| Crystal | Case | Functional | Remark | Bond strength (BDE, 0 K) [eV] |
|---|---|---|---|---|
| the gas-phase dissociation InH2(AsH3) → InH(AsH3) + H | - | PBE0-D3(BJ)//ωB97X-D3(BJ) | not checked against measurements | 1.52 |
| the gas-phase dissociation C2F5Cl → CF2ClCF2 + F | parent molecule: chloropentafluoroethane | B2GP-PLYP-D3(BJ)//ωB97X-D3(BJ) | not checked against measurements | 5.18 |